Simulation summary

[HSEsol] monoclinic Co2Ni3 (C2/c, no. 15): magnetic moment = 1.25 μB per atom